Computed values

## LaCo2SiP [I4mm]
r2SCAN results
resistivity times mean free path along worst axis: 17.5 ×10⁻¹⁶ Ω m²
spin polarisation of current: 26 %

## Nb$_{3}$Mo$_{3}$AlSn [R3, No. 146]
r2SCAN results
formation energy: -0.21 eV per atom